Simulation summary

| Formula | Space group | Functional | R at λ = 450 nm [%] | R at λ = 550 nm [%] | R at λ = 633 nm [%] | R at λ = 650 nm [%] |
|---|---|---|---|---|---|---|
| SrCu$_2$In$_3$ | Cmcm, #63 | r2SCAN | 64 | 63 | 61 | 61 |
| Ca$_3$Mg$_7$Au$_4$ | C2/m, #12 | r2SCAN | 71 | 77 | 78 | 78 |
| Ga$_3$Bi | P4mm, #99 | r2SCAN | 77 | 79 | 74 | 73 |
| MnB$_2$ | Immm, #71 | r2SCAN | 47 | 50 | 47 | 47 |
| MgZr$_2$Cu | P4mm, #99 | r2SCAN | 60 | 61 | 63 | 64 |
| CuAgAuZn$_3$ | P2$_1$/m, #11 | r2SCAN | 69 | 78 | 81 | 81 |
| PtRhSe4 | C2/m | r2SCAN+rVV10 | 53 | 49 | 48 | 48 |
| Mg8NiIr2 | C2/m | r2SCAN | 54 | 59 | 64 | 64 |
| CuPt$_3$O$_6$ | Cmmm, #65 | r2SCAN+U | 35 | 31 | 38 | 38 |
| CaPt$_{12}$B$_6$ | R-3m, #166 | r2SCAN | 48 | 52 | 52 | 52 |
| Mg$_4$AgAu | C2/m, #12 | r2SCAN | 79 | 77 | 76 | 76 |
| Eu$_2$Tc$_2$O$_7$ | Fd-3m, #227 | r2SCAN | 20 | 20 | 18 | 18 |
| NbVMo$_{14}$ | Cmmm, #65 | r2SCAN | 59 | 59 | 61 | 61 |
| Ag$_2$MgAlSe$_4$ | I-4, #82 | r2SCAN+rVV10 | 16 | 12 | 12 | 12 |
| BaCaCuGe$_2$Si | Fmmm, #69 | r2SCAN | 45 | 44 | 42 | 42 |
| Ca$_2$AgSn | P4/mmm, #123 | r2SCAN | 48 | 48 | 55 | 57 |